Calculated properties

Hf6PdRhCo2Cu2Al6 (P-6)
functional: PBEsol
enthalpy of formation: -0.62 eV atom⁻¹

orthorhombic ordered Ga0.75Al0.25Sb (I222, orthorhombic), Ga-site Cd (Cd(Ga)) (site 2 of 2), 1 in 9
functional: PBEsol
electronic DOS in a window of about ±0.4 eV centered on the Fermi energy: 0.389 states/eV per atom

orthorhombic WSnS3Te (Imm2, orthorhombic)
functional: r2SCAN+rVV10
theoretical bandgap energy: 0.00 eV

rhombohedral ZnInPS (R3m, rhombohedral), Zn-site Cd (Cd(Zn)), 1 in 7
functional: HLE17
theoretical largest energy gap near the Fermi level: 1.496 eV
theoretical HOMO-LUMO gap: 1.496 eV

orthorhombic ordered Cd0.75Hg0.25S0.5Se0.25Te0.25 (Amm2, orthorhombic)
functional: r²SCAN
average volume per atom: 28.8 A^3/atom

tau-MnAl, Al-site Sc (Sc(Al)), 1 in 16
functional: HSE06
remark: doubtful
substitution energy: 0.47 eV

Ni2B (Pnma), neutral O interstitial, 24-atom cell, Ni-rich
functional: MS1
remark: doubtful: it includes the strain energy of another functional's geometry
energy of formation: 0.97 eV

tetragonal ordered Cs0.5Rb0.5CaAs (P4mm, tetragonal)
functional: HSE06
strong-absorption edge at α = 10 × 10⁴ cm⁻¹: 2.872 eV
optical reflectance for 589 nm light: 20.65 %
real refractive index (589 nm): 2.666
absorption index k at 589 nm: 0.001
real refractive index (193 nm): 1.057
absorption index k at 193 nm: 1.359